First-principles data

compound	space group	theory	remark	energy of formation [eV/atom]
SrTi<sub>2</sub>HfO<sub>6</sub>	R32	MACE-MPA-0 (machine-learned potential)	-	-3.08
Cr3Si-type Nb<sub>3</sub>Pt	-	DFT (PBE)	doubtful: it includes the strain energy of another functional's geometry	-0.40
Y<sub>2</sub>PbSnO<sub>6</sub>	R-3	DFT-LDA	-	-2.65
CuBe<sub>4</sub>As<sub>3</sub>	P-6m2	AM05	doubtful: it includes the strain energy of another functional's geometry	0.49
AgTaW2	Cmm2	DFT (PBE)	-	0.22
AlIn3SbAs3	R3m	PBE+D3	-	-0.24
SrCo<sub>9</sub>Ge<sub>4</sub>	I4/mcm	DFT (PBE)	-	-0.19
NaGaSeTe	P4mm	PET-OMat-S (machine-learned potential)	-	-0.35